DFT results

Nb2MoN3 in P-6m2, -1.5% uniaxial deformation along [1-100] by r2SCAN meta-GGA -> a-axis length 2.921 Å, unit cell dimension c 16.69 Å, crystal density 8.631 g/cm³, average nearest-neighbor distance 2.167 Å, shortest center-to-vertex distance in the Nb coordination polyhedron 2.185 Å, first-shell Nb bond distance (max.) 2.222 Å
Y2HfGeO7 in Cm by r2SCAN meta-GGA -> a-axis length 25.93 Å, unit-cell parameter b 3.627 Å, unit cell dimension c 5.823 Å, crystal density 6.588 g/cm³, average nearest-neighbor distance 1.969 Å, β (conventional cell) 95.17 deg
HfNiSi in F-43m by DFT (PBEsol) -> a-axis length 5.734 Å, crystal density 9.344 g/cm³, average nearest-neighbor distance 2.483 Å, shortest center-to-vertex distance in the Hf coordination polyhedron 2.483 Å, first-shell Hf bond distance (max.) 2.483 Å
NbMo2TaS8 in P-6m2 by r²SCAN+D3(BJ) -> a-axis length 3.249 Å, unit cell dimension c 24.46 Å, crystal density 5.362 g/cm³, average nearest-neighbor distance 2.434 Å, shortest center-to-vertex distance in the S coordination polyhedron 2.418 Å, first-shell S bond distance (max.) 2.451 Å
InGa2Sb3 in P3m1, at 1.5 GPa by r2SCAN meta-GGA -> a-axis length 4.393 Å, unit cell dimension c 10.81 Å, crystal density 5.695 g/cm³, average nearest-neighbor distance 2.659 Å, average nearest-neighbor distance at the 4-coordinate Ga site 2.662 Å
Pt3NiGe2Si2 in Pm by DFT (PBEsol) -> a-axis length 5.580 Å, unit-cell parameter b 3.558 Å, unit cell dimension c 5.957 Å, crystal density 11.87 g/cm³, average nearest-neighbor distance 2.411 Å, β (conventional cell) 90.39 deg
W2Cr in P-3m1 by DFT (PBE) -> a-axis length 2.905 Å, unit cell dimension c 6.200 Å, crystal density 15.38 g/cm³, average nearest-neighbor distance 2.593 Å
NaCrS2 in P-3m1 by DFT (PBEsol) -> a-axis length 3.520 Å, unit cell dimension c 6.521 Å, crystal density 3.301 g/cm³, average nearest-neighbor distance 2.510 Å; vs experimental value: NaCrS2 (caswellsilverite, R-3m): density = 3.3 g/cm³ (calculated from cell, X-ray)